Simulation summary

* 2H-AlN, defect pair of interstitial N and Ge substituting for Al, charge +1, spin 1/2, about Cs symmetry, nucleus: N with 1 Ge at 1.84 Å and 3 Al at 1.89 to 1.94 Å, 2.82 Å from the atom with the most spin, mean of 2 alike: r2SCAN on HSE06 geometries (remark: in a test radical the isotropic part was over 25% off the all-electron value) isotropic ¹⁴N hyperfine coupling a 3.13 MHz, axial ¹⁴N hyperfine coupling b (A∥ = a + 2b) 0.98 MHz